Simulation summary

rev-vdW-DF2 gives Zn(C2H5)2_ad on the molybdenum (110) facet already bearing Cp ligands at a surface density of 2.3 nm⁻² (simulation cell of 1.75 nm² in the surface plane) a closest Zn(ads)–Mo(surf) contact of 2.62 Å, a closest C(ads)–Mo(surf) contact of 2.40 Å, a max. Zn-C bond length (adsorbate) of 2.24 Å and a r(C–C) within the adsorbate of 1.53 Å.